Simulation summary

At the r2SCAN-D4//PBE0-D3(BJ) level, the gas-phase reaction InMe2(nPr) → InHMe2 + propene (remark: not checked against measurements) shows a reaction enthalpy change, ΔH_rxn (298 K) of 92.0 kJ/mol. At the ωB97M(2)//PBE0-D3(BJ) level, the gas-phase reaction SiH3(NHEt) → SiH3(NH2) + C2H4 (remark: not checked against measurements) shows a reaction enthalpy change, ΔH_rxn (298 K) of 67.8 kJ/mol. At the r2SCAN-D4//PBE0-D3(BJ) level, the gas-phase reaction SiH3(NSi2H6) + NH3 → SiH2(NH2)(NSi2H6) + H2 (NSi2H6: disilylamido) shows a reaction enthalpy change, ΔH_rxn (298 K) of -57.3 kJ/mol. At the ωB97M-V//ωB97X-D3(BJ) level, the vapor-phase oxidative addition (OA) step PtCl2(CO)2 + H2 → PtH2Cl2(CO)2 (remark: this method missed its lab check on transition metals' reaction enthalpies) shows an enthalpy change from reactants to products at 298 K of 69.8 kJ/mol, a ΔG_rxn (100 °C, 1 bar) of 110.3 kJ/mol, a ΔG_rxn (200 °C, 1 bar) of 121.8 kJ/mol, a ΔG_rxn (300 °C, 1 bar) of 133.6 kJ/mol and a ΔG_rxn (400 °C, 1 bar) of 145.5 kJ/mol. According to PBE0-D3(BJ)//ωB97X-D3(BJ), the gas-phase addition reaction of MoOCl4 with H2O giving Mo(OH)2Cl4 (remark: not checked against measurements) has an enthalpy change from reactants to products at 298 K of 50.9 kJ/mol. According to r2SCAN-D4//PBE0-D3(BJ), the gas-phase reaction AlCl2(NHiPr) → AlCl2(NH2) + propene (remark: not checked against measurements) has a reaction enthalpy change, ΔH_rxn (298 K) of 66.2 kJ/mol. According to r2SCAN-D4//ωB97X-D3(BJ), the protolytic elimination of HBr from MoO2Br2 + CH3OH to form MoO2(CH3O)Br in the gas phase (remark: the same calculation in ωB97M-V missed its lab check on transition metals' reaction enthalpies) has an enthalpy change from reactants to products at 298 K of 5.5 kJ/mol. At the r2SCAN-D4//PBE0-D3(BJ) level, the gas-phase reaction TaCl4(NiPr2) → TaHCl4 + iPrN=CMe2 (remark: not checked against measurements) shows a reaction enthalpy change, ΔH_rxn (298 K) of 181.0 kJ/mol. At the PBE0-D3(BJ)//ωB97X-D3(BJ) level, the vapor-phase oxidative addition (OA) step Co(CO)3 + NH3 → CoH(NH2)(CO)3 (remark: the same calculation in ωB97M-V missed its lab check on transition metals' reaction enthalpies; a species has a lower, rearranged form) shows an enthalpy change from reactants to products at 298 K of 50.7 kJ/mol. According to ωB97M-V//PBE0-D3(BJ), the gas-phase reaction Hf(NMe2)3(NEt2) → HfH(NMe2)3 + EtN=CHMe (remark: not checked against measurements) has a reaction enthalpy change, ΔH_rxn (298 K) of 170.2 kJ/mol, a Gibbs energy change on reaction at 298 K and 1 bar of 115 kJ/mol, a Gibbs energy change on reaction at 500 K and 1 bar of 74 kJ/mol and a Gibbs energy change on reaction at 700 K and 1 bar of 34 kJ/mol. According to CCSD(T)//PBE0-D3(BJ), the gas-phase reaction AlH(CH3)I → AlH(CH3) + I (remark: not checked against measurements) has a molar enthalpy of reaction at 298 K of 358.2 kJ/mol. At the PBE0-D3(BJ)//ωB97X-D3(BJ) (ωB97X-V for some structures) level, the gas-phase oxidative addition MoCp(CO)(NO) + H2 → MoH2Cp(CO)(NO) (remark: the same calculation in ωB97M-V missed its lab check on transition metals' reaction enthalpies; a species has a lower, rearranged form; a species is a high-lying quintet, not what would really form) shows an enthalpy change from reactants to products at 298 K of 182.9 kJ/mol. According to PBE0-D3(BJ), the gas-phase reaction B(NEtMe)3 + H2O → B(NEtMe)2(OH) + HNEtMe (remark: not checked against measurements) has a reaction enthalpy change, ΔH_rxn (298 K) of -28.0 kJ/mol and a reaction entropy change at 298 K, 1 bar of 49 J/(mol K). At the r2SCAN-D4//PBE0-D3(BJ) level, the gas-phase reaction B(OMe)3 + NH3 → B(NH2)(OMe)2 + MeOH (remark: not checked against measurements) shows a reaction enthalpy change, ΔH_rxn (298 K) of 36.7 kJ/mol. According to ωB97M-V//PBE0-D3(BJ), the gas-phase reaction TeH(SiH3) → Te + SiH4 (remark: not checked against measurements; spin-orbit coupling is treated only roughly) has a reaction enthalpy change, ΔH_rxn (298 K) of 146.7 kJ/mol, a Gibbs energy change on reaction at 298 K and 1 bar of 120 kJ/mol, a Gibbs energy change on reaction at 500 K and 1 bar of 102 kJ/mol and a Gibbs energy change on reaction at 700 K and 1 bar of 84 kJ/mol. At the CCSD(T)//ωB97X-D3(BJ) level, the gas-phase formation of SiH3Cl and SiH2ClN(CH3)2 from SiH3N(CH3)2 and SiH2Cl2 via ligand exchange (remark: not checked against measurements) shows an enthalpy change from reactants to products at 298 K of -20.3 kJ/mol. According to PBE0-D3(BJ), the gas-phase reaction Al(iPr-amd)Cl2 → AlCl2 + iPr-amd (iPr-amd: N,N'-diisopropylacetamidinate) (remark: not checked against measurements) has a molar enthalpy of reaction at 298 K of 512.6 kJ/mol and a ΔS at 298 K and 1 bar of 202 J/(mol K). According to PW6B95-D3(BJ)//ωB97X-D3(BJ), the gas-phase reaction Si(CH3)2(N(CH3)2)2 + SiF(OSiH3)3 → SiF(CH3)2(N(CH3)2) + Si(OSiH3)3(N(CH3)2) (second reactant: a molecular model of a fluoride; surface modeled: silica) (remark: not checked against measurements) has an enthalpy change from reactants to products at 298 K of -16.4 kJ/mol. According to rev-vdW-DF2//PBE0-D3(BJ), the gas-phase reaction TaBr5 → TaBr4 + Br (remark: not checked against measurements) has a molar enthalpy of reaction at 298 K of 297.5 kJ/mol. According to PBE0-D3(BJ), the gas-phase reaction Nb(NEt2)5 + H2O → Nb(NEt2)4(OH) + HNEt2 (remark: not checked against measurements) has a reaction enthalpy change, ΔH_rxn (298 K) of -60.9 kJ/mol and a reaction entropy change at 298 K, 1 bar of 64 J/(mol K). According to r2SCAN-D4//PBE0-D3(BJ), the gas-phase reaction GeCl3(NHtBu) → GeCl3(NH2) + Me2C=CH2 (remark: not checked against measurements) has a reaction enthalpy change, ΔH_rxn (298 K) of 67.0 kJ/mol. According to r2SCAN-D4//ωB97X-D3(BJ), the silyl-transfer reaction SiH2I2 + Si2H6 → SiH3SiHI2 + SiH4 in the gas phase (remark: not checked against measurements) has an enthalpy change from reactants to products at 298 K of -7.9 kJ/mol. According to r2SCAN+rVV10//PBE0-D3(BJ), the gas-phase reaction Al(CH3)2Br → Al(CH3)2 + Br (remark: not checked against measurements) has a molar enthalpy of reaction at 298 K of 439.1 kJ/mol. According to ωB97M(2)//PBE0-D3(BJ), the gas-phase reaction BCl2(NEtMe) → BHCl2 + MeN=CHMe (remark: not checked against measurements) has a reaction enthalpy change, ΔH_rxn (298 K) of 212.9 kJ/mol.